decomposition of adsorbed Ni(CH₃N(CH₂)CH₂CH₂N(CH₃)CH₃)Cl₂ to adsorbed NiCl₂ and CH₃N(CH₂)CH₂CH₂N(CH₃)CH₃ species on the Al/Ni-terminated (110) surface of NiAl by harmonic transition-state theory on r2SCAN+rVV10//rev-vdW-DF2 (remark: the same calculation in rev-vdW-DF2 missed its lab check on barriers; the barrier may be far too high, as the path may not begin at the reactant's lowest pose) -> log₁₀ of the forward rate constant kf (s⁻¹) at 200 °C 5.0, log₁₀ of the forward rate constant kf (s⁻¹) at 300 °C 6.2, log₁₀ of the forward rate constant kf (s⁻¹) at 400 °C 7.1, log10 kb (s⁻¹ per site, unit coverages) at 300 °C 5.7
a-In-Zn-O (cation ratio In:Zn = 1:5), Zn atom (with a share of the trapped electrons; neighbours O at 1.89, 1.98 and 2.06 Å; nearest metal Zn at 2.46 Å; 2.44 Å from the defect) at interstitial H (charge -1; as a hydroxyl; nearest metals Zn at 2.4 Å, Zn at 2.5 Å, Zn at 2.5 Å, Zn at 2.5 Å and Zn at 2.6 Å) by LAK on r2SCAN geometries (remark: such values missed their lab check; a learned potential made the glass; it may ionize in a larger cell; metals trap two of the electrons, and in HSE06 such forms are almost never as stable as charge +1; the sign means little, as η is near 1) -> ⁶⁷Zn quadrupole coupling constant (C_Q) 24.6 MHz, quadrupole asymmetry parameter η 0.84
monolayer GeS in the SnS structure, optimized after seeding polar displacements by HSE06 on r2SCAN+rVV10 geometries (remark: not checked against measurements) -> in-plane polarization P_2D 545 pC/m, mean effective charge of a metal cation over its polar off-centre shift 4.0 e
gas-phase reaction Ir(MeCp)(chd) + HF → IrF(chd) + MeCpH, chd: 1,3-cyclohexadiene by ωB97M-V//PBE0-D3(BJ) (remark: not checked against measurements; the saddle lies below the separated products; the barrier from the reactants' complex may be much higher) -> enthalpy of activation at 298 K (one step, relative to separated reactants) 137.2 kJ/mol, single-step activation free energy from separated reactants at 298 K and 1 bar 178 kJ/mol, single-step activation free energy from separated reactants at 500 K and 1 bar 208 kJ/mol, single-step activation free energy from separated reactants at 700 K and 1 bar 238 kJ/mol
amorphous Ta₂O₅ with 4.7 OH per 100 Å² of surface, tetrakis(dimethylamido)hafnium adsorbed on a full inhibitor layer of butylphosphonic acid (bound by BuPO3H2 + OH* → PC4H10O3* + H2O; 4.7 per nm²), less one molecule per cell,, surface cell area 1.27 nm², p = 10 Pa by transition-state theory on HSE06-D3(BJ)//r2SCAN+rVV10 (remark: not checked against measurements; one patch of a glass that a learned potential made; the reference layer relaxed to a lower form; the slab has a lower form; with estimated vibrations) -> log10 of the equilibrium site occupancy (fraction of sites) by the intact molecule at 250 °C, neglecting reactions -7.6
elementary step cyclo[CCH(O)CH₂CH₂CHCHCH₂CH₂]* → cyclo[CCH(O)CH₂CH₂CCHCH₂CH₂]* + H* on the Ir(111) surface by harmonic transition-state theory on rev-vdW-DF2 (remark: this method missed its lab check on barriers) -> log₁₀ of the forward rate constant kf (s⁻¹) at 200 °C 13.0, log₁₀ of the forward rate constant kf (s⁻¹) at 300 °C 13.1, log₁₀ of the forward rate constant kf (s⁻¹) at 400 °C 13.1, log10 kb (s⁻¹ per site, unit coverages) at 300 °C 7.3
Si-Si scission by OH⁻(aq) (Si model cluster: SiH(SiH₃)F-SiH₃), 3 additional explicit H₂O, etchant at 1 mol L⁻¹, associative reaction path by r2SCAN-D4/SMD//B3LYP-D4 (remark: this method missed its lab check; rough, as its top isn't a saddle) -> Gibbs free energy barrier at 25 °C (largest rise from the reactants or any preceding minimum) 33.9 kJ/mol, log10(k_Eyring/s⁻¹) per bond at 25 °C with 1 mol/L etchant 6.9
(100)-(2×1) Si₀.₅Ge₀.₅ with one H on each dimer atom, etch step (*Si)2(*SiH)GeH + HF(g) → (*Si)2GeHF + *SiH2 (HF breaking the Ge-Si dimer bond), bonded neighbors of one Ge in the initial state: H (1.54 Å), Si (2.40 Å), Si (2.41 Å), Si (2.44 Å), lateral cell area 1.22 nm² by transition-state theory on HSE06-D3(BJ)//r2SCAN+rVV10 (remark: r2SCAN+rVV10 missed its lab check on barriers; one random arrangement of the alloy) -> log10 of the rate in s⁻¹ at which a free site reacts over the barrier with the gas at 1 Torr, 25 °C -20.9, log10 of the rate in s⁻¹ at which a free site reacts over the barrier with the gas at 1 Torr, 250 °C -10.4, log10 of the rate in s⁻¹ at which a free site reacts over the barrier with the gas at 1 Torr, 600 °C -4.8, base-10 logarithm of the forward rate constant in s⁻¹ at 25 °C, with the adsorbed state as the initial state -13.9
hydroxylated α-Al2O3(0001), with 15.3 bridging OH per nm², reaction O-SiMe2(NMe2)* + H2O → O-SiMe2(OH)* + HNMe2 (co-reactant's ligand exchange; following O-H* + SiMe2(NMe2)2 → O-SiMe2(NMe2)* + HNMe2; the grafted Si is bonded to one O of the surface), 1.37 nm² cell by transition-state theory on rev-vdW-DF2//r2SCAN+rVV10 (remark: r2SCAN+rVV10 missed its lab check on barriers) -> base-10 logarithm of the rate constant (s⁻¹) at 300 °C, with the adsorbed state as the initial state -2.6, base-10 logarithm of the rate constant (s⁻¹) at 400 °C, with the adsorbed state as the initial state -0.5
amorphous multicomponent oxide with In, Ga and Zn cations in a mole ratio of 4:2:3, O atom (bonded to 2 In and 2 Zn; 2.64 Å from the defect) at an O vacancy holding one H (charge +1; as H on metal; the missing O was bonded to 2 In and 1 Zn; nearest metals In at 2.0 Å, Zn at 2.1 Å, In at 2.1 Å, Ga at 3.5 Å and In at 3.5 Å) by HSE06 on r2SCAN geometries (remark: such values missed their lab check; a learned potential made the glass) -> ¹⁷O NMR quadrupolar coupling parameter C_Q 1.69 MHz
bare Mo(110), MoO2Cl2 adsorbed on a full inhibitor layer of benzotriazole (bound by benzotriazole → C6H5N3*; 2.0 per nm²), 1.54 nm² cell by rev-vdW-DF2//r2SCAN+rVV10 (remark: not checked against measurements) -> ΔE_ads for the molecularly adsorbed state (negative = stable) -2.73 eV
amorphous In-Ga oxide (In:Ga = 1:5), O atom (bonded to 4 Ga at 1.89 to 2.10 Å), defect-free, quenched sample 1 by r2SCAN with semicore states (remark: such values missed their lab check; a learned potential made the glass) -> ¹⁷O NMR quadrupolar coupling parameter C_Q -3.25 MHz